Calculated properties

Formula & Space group & System & Functional & Remark & Result \\
\hline
KPtIn₆ & No. 123 & - & r2SCAN & - & atomic volume 26.5 Å3/atom \\
Fe₁₄CoAl & No. 65 & (111) surface & r2SCAN & - & surface energy γ 2.48 J/m^2 \\
B2 YMg & No. 221 & - & r2SCAN, for the best-conducting or the mean polarisation & above a zero of ε1 at 1.05 eV that is too damped to count & lowest plasmon energy (best-conducting or mean polarization) 4.45 eV \\
SnSe₂ & No. 43 & - & a photodiode's simulation (drift-diffusion, with HSE06's gap and AMSET on r2SCAN's bands) & - & photodetector bandwidth 1.80 GHz; η × f_3dB 1.65 GHz; saturation current density J_sat 456.8 A/cm² \\
ZnGa₄Sb₄Te & No. 160 & - & r2SCAN+rVV10 & - & net magnetic moment μ 0.00 Bohr magnetons per atom \\
GaTi3N2 & P63/mmc & - & r2SCAN & - & G-modulus 128 GPa; Young's modulus (Y) 315 GPa \\
Ta₂As₄O₁₁ & No. 2 & - & r2SCAN & - & formation energy per atom -1.98 eV per atom \\
Hf₃C₂N & No. 71 & - & r2SCAN & - & RMS Fermi velocity vF,rms 9.44 10⁵ m/s; ωp,a 5.62 eV; ωp,b 6.11 eV; c-axis plasma energy ħω_p 5.58 eV \\